DFT results

We ran DFT-PBEsol on a (1 0 0) slab of NbRh in #51 (13.6-Å-thick slab) and found that its work function is 4.34 eV.